Simulation summary

tetragonal Mg₂ZrZn (P4mm); r2SCAN; resistivity times mean free path along worst axis: 37.7 ×10⁻¹⁶ Ω m²
tetragonal HfNb₂In (P4/mmm); r2SCAN; mean Bader charge (Hf): 0.98 e; mean Bader charge (Nb): 0.00 e; mean Bader charge (In): -0.98 e